First-principles data

According to PBEsol on HSE06 geometries, a Si dangling bond (backed by three O) (charge -1; 4.7 Å into the amorphous SiO2 from the interface at the Si face (0001) of 4H-SiC; nearest its centre are Si at 0.0 Å, O at 1.7 Å and O at 1.7 Å) in a stack of 4H-SiC/SiO$_{2}$ heterostructure formed on the polar faces (remark: atoms' shifts narrowly missed their lab check; one small model of the interface) has a defect-induced initial-state O 1s core-level shift for one atom 3.1 Å from the defect center of -0.78 eV, a defect-induced initial-state O 1s core-level shift for one atom 3.5 Å from the defect center of -0.88 eV, a defect-induced ΔE$_{B}$(O 1s) (initial state, one atom 3.6 Å from the defect center, 3rd highest of 3 distinct values there) of -0.87 eV, a defect-induced ΔE$_{B}$(O 1s) (initial state, one atom 3.6 Å from the defect center, 2nd highest of 3 distinct values there) of -0.74 eV, a defect-induced initial-state O 1s binding-energy shift for one atom 3.6 Å from the defect center (highest value among 3 site types at that distance) of -0.66 eV and a defect-induced initial-state O 1s core-level shift for one atom 3.7 Å from the defect center of -0.82 eV.
At the PBEsol on HSE06 geometries level, an O vacancy with added 2 H (charge +2; 2.0 Å into the amorphous In3GaZn2O8 from the interface; nearest its centre are H at 1.2 Å, O at 1.2 Å and H at 1.3 Å) in a stack of amorphous Al$_{2}$O$_{3}$ on an amorphous In$_{3}$GaZn$_{2}$O$_{8}$ substrate (remark: atoms' shifts narrowly missed their lab check; one small model of the interface; includes a wider rearrangement of the stack; the passivant doesn't stay bonded at the defect) shows a defect-induced initial-state O 1s core-level shift for one atom 1.2 Å from the defect center of 1.07 eV, a defect-induced initial-state O 1s core-level shift for one atom 2.0 Å from the defect center of 1.32 eV, a defect-induced initial-state Zn 2p core-level shift for one atom 2.1 Å from the defect center of 0.99 eV, a defect-induced initial-state In 3d core-level shift for one atom 2.6 Å from the defect center of 0.33 eV, a defect-induced initial-state O 1s core-level shift for one atom 2.7 Å from the defect center of 0.35 eV and a defect-induced initial-state In 3d core-level shift for one atom 2.9 Å from the defect center of 0.98 eV.
According to PBEsol on HSE06 geometries, an O vacancy (charge 0; 0.4 Å into the amorphous Al2O3 from the interface; nearest its centre are Al at 1.6 Å, In at 2.0 Å and O at 2.2 Å) in a stack of amorphous Al$_{2}$O$_{3}$ on an amorphous InGaZnO$_{4}$ substrate (remark: atoms' shifts narrowly missed their lab check; one small model of the interface; includes a wider rearrangement of the stack) has a defect-induced ΔE$_{B}$(O 1s) (initial state, one atom 3.1 Å from the defect center, higher of 2 distinct values there) of -0.19 eV, a defect-induced initial-state O 1s core-level shift for one atom 3.5 Å from the defect center of -0.55 eV, a defect-induced initial-state Al 2p core-level shift for one atom 3.5 Å from the defect center of -0.09 eV, a defect-induced initial-state Zn 2p core-level shift for one atom 3.6 Å from the defect center of -0.01 eV and a defect-induced initial-state Al 2p core-level shift for one atom 3.8 Å from the defect center of -0.10 eV.
At the PBEsol on HSE06 geometries level, interstitial H (charge +1; 4.9 Å into the amorphous Si4O5N2 from the interface; nearest its centre are H at 0.0 Å, N at 1.0 Å and O at 2.0 Å) in a stack of Si$_{4}$O$_{5}$N$_{2}$/Si(001) (remark: atoms' shifts narrowly missed their lab check; one small model of the interface) shows a defect-induced initial-state O 1s core-level shift for one atom 2.6 Å from the defect center of 0.94 eV, a defect-induced initial-state O 1s core-level shift for one atom 3.1 Å from the defect center of 0.87 eV, a defect-induced initial-state Si 2p core-level shift for one atom 3.1 Å from the defect center of 0.68 eV, a defect-induced initial-state O 1s binding-energy shift for one atom 3.2 Å from the defect center (lower-valued of 2 site types at that distance) of 0.92 eV, a defect-induced ΔE$_{B}$(O 1s) (initial state, one atom 3.2 Å from the defect center, higher of 2 distinct values there) of 0.98 eV and a defect-induced initial-state Si 2p core-level shift for one atom 3.3 Å from the defect center of 0.57 eV.